First-principles data

tetragonal Ti$_2$Mo$_2$CN (space group I$\bar{4}$m2, No. 119), +2.4% biaxial strain in the (100) plane, other dimensions held by PET-OMAD-S (machine-learned potential) -> E$_{strained}$ − E$_{unstrained}$ 17.93 meV per atom, mean in-plane stress (negative in compression) 9.444 GPa
trigonal Al$_3$NPAs (space group P3m1, No. 156), -2.4% biaxial strain in the (0001) plane, other dimensions held by LDA -> E$_{strained}$ − E$_{unstrained}$ 13.48 meV per atom, mean in-plane stress (negative in compression) -5.439 GPa
hexagonal CaGa$_2$P$_2$ (space group P6$_3$/mmc, No. 194), +2.4% biaxial strain in the (0001) plane by PBE -> E$_{strained}$ − E$_{unstrained}$ 10.37 meV per atom, mean in-plane stress (negative in compression) 3.211 GPa
cubic BaSrMgReO$_6$ (space group F$\bar{4}$3m, No. 216), -0.75% uniaxial strain along [001] by PET-OMat-S (machine-learned potential) -> E$_{strained}$ − E$_{unstrained}$ 0.321 meV per atom, σ$_{uniaxial}$ (tensile > 0) -1.082 GPa
Ba2HgZnO4 (space group P2), +3% biaxial strain in the (100) plane by PBE (remark: doubtful) -> E$_{strained}$ − E$_{unstrained}$ 9.714 meV per atom
wurtzite magnesium telluride, -1.5% biaxial strain in the (0001) plane by MACE-MPA-0+D3(BJ) (machine-learned potential) -> E$_{strained}$ − E$_{unstrained}$ 3.479 meV per atom, mean in-plane stress (negative in compression) -1.154 GPa
GaP (gallium(III) phosphide), -2% biaxial strain in the (001) plane by PBEsol+D3(BJ) -> E$_{strained}$ − E$_{unstrained}$ 7.470 meV per atom, mean in-plane stress (negative in compression) -2.990 GPa
rhombohedral Ge$_3$Sn$_3$N$_8$ (space group R$\bar{3}$m, No. 166), +1% biaxial strain in the (11-20) plane by SevenNet-l3i5 (machine-learned potential) -> E$_{strained}$ − E$_{unstrained}$ 2.797 meV per atom, mean in-plane stress (negative in compression) 3.657 GPa